DFT results

compound	space group	theory	result
tetragonal CaOs₂Al₃	P4/mmm	GGA-PBEsol	frequency of the lowest Γ-point optical mode (negative values denote imaginary frequencies) 83.23 cm-1
orthorhombic Mg₂AlSi	Amm2	PET-OMat-S (machine-learned potential)	Hill shear modulus 25.09 GPa; E_Hill 65.12 GPa; VRH Poisson's ratio 0.298; polycrystalline P-wave velocity 6.377 km/s; polycrystalline shear wave velocity 3.422 km/s; Debye temperature from elastic constants 418.5 K